Calculated properties

- GeO2/Ge(001), O vacancy (charge 0; 2.6 Å into the amorphous GeO2 from the interface; nearest its centre are Ge at 1.5 Å, Ge at 1.6 Å and O at 2.5 Å) in a stack: PBEsol on HSE06 geometries (remark: atoms' shifts narrowly missed their lab check; one small model of the interface) defect-induced O 1s core-level binding energy shift (initial-state approximation, mean of 3 atoms at 2.9 Å from the defect centre) -0.11 eV, defect-induced initial-state O 1s core-level shift for one atom 3.2 Å from the defect center 0.13 eV, defect-induced initial-state O 1s core-level shift for one atom 3.3 Å from the defect center 0.03 eV, defect-induced initial-state O 1s core-level shift for one atom 3.4 Å from the defect center 0.05 eV, defect-induced initial-state Ge 2p core-level shift for one atom 3.5 Å from the defect center 0.10 eV, defect-induced initial-state Ge 2p core-level shift for one atom 3.6 Å from the defect center -0.13 eV